At the transition-state theory on optB88-vdW//r2SCAN+rVV10 level, the reaction acetone → C3H5O* + H* (as an enolate) on amorphous HfO2 with 6.7 OH per nm² (1.19 nm² cell, gas at 10 Pa) (remark: r2SCAN+rVV10 missed its lab check on sticking probabilities; one patch of a glass that a learned potential made; with estimated vibrations) shows a log10 of the forward rate constant from the adsorbed state (s⁻¹) at 250 °C of 3.6.